Calculated properties

* ZrSiO4 (space group I41/amd), Cu on Zr's site: r2SCAN meta-GGA Cu–O nearest-neighbour bond length for charge +1 1.95 angstrom, off-centre displacement of the Cu atom at charge +1 0.43 angstrom, Cu–O nearest-neighbour bond length for charge -1 2.02 angstrom, off-centre displacement of the Cu atom at charge -1 0.37 angstrom, Cu–O nearest-neighbour bond length for charge -2 2.05 angstrom, off-centre displacement of the Cu atom at charge -2 0.13 angstrom
* zircon-type hafnium orthosilicate, Hf-site Cu: HSE06 hybrid DFT Cu–O nearest-neighbour bond length for charge +1 1.91 angstrom, off-centre displacement of the Cu atom at charge +1 0.45 angstrom, Cu–O nearest-neighbour bond length for charge -1 1.99 angstrom, off-centre displacement of the Cu atom at charge -1 0.40 angstrom, Cu–O nearest-neighbour bond length for charge -2 2.06 angstrom, off-centre displacement of the Cu atom at charge -2 0.07 angstrom